First-principles data

formula, symmetry, system, theory, remark, result
Mg2 Tl1, "P31m, #157", "neutral vacant Tl site (Va_Tl) (site 1 of 2), periodic cell with 54 atoms", DFT (r2SCAN), -, "avg. 1NN radial relaxation around the defect (+ outward, − inward) -0.209 Å; maximum host-atom displacement 0.396 Å"
In1 Ni2 Y1(10-10) slab, "P63/mmc, #194", slab thickness = 3.8 Å, DFT-LDA, doubtful: it includes the strain energy of another functional's geometry, γ_surf 1.83 J/m2
ruthenium(IV) oxide, "Pa-3, #205", "substitutional N on the O site (N_O), 1/32 substitution", DFT (PBEsol), -, density of states within about 0.4 eV of the Fermi energy 0.561 states/eV per atom
Ir1 Nb1, "P4/mmm, #123", "substitutional Ga on the Nb site (Ga_Nb), 1/16 substitution", r2SCAN+rVV10, -, density of states within about 0.4 eV of the Fermi energy 0.756 states/eV per atom